crystal & case & functional & remark & E_sol relative to wurtzite ZnO (taken up) and monoclinic HfO2 (given off) [eV per Zn] & doping-induced shift in the vacuum-level offset (high-E_vac side minus low-E_vac side, as assigned before doping) [eV] \\
\hline
a free-standing (100) film of 6 cation layers cut from polar orthorhombic (Pca21) Hf0.5Zr0.5O2 & polar axis c, Hf and Zr in alternate planes, 1×2 cell, bare, doped with 1 Zn for Hf and 1 O vacancy per 51 Å² cell, dopants in the second cation layer at the face with the lower vacuum level before doping & PBEsol on r²SCAN+rVV10 geometries & not checked against measurements & 0.816 & -0.35 \\